Formula & Symmetry & Functional & Average distance d_avg from Cs to the 14 nearest atoms [Å] \\
\hline
Cs2PbZn2S4 & C2/m & r²SCAN & 3.831 \\